* Ti2V3N5 in P-6m2, no. 187: r2SCAN meta-GGA magnetic moment per atom 0.19 Bohr magnetons per atom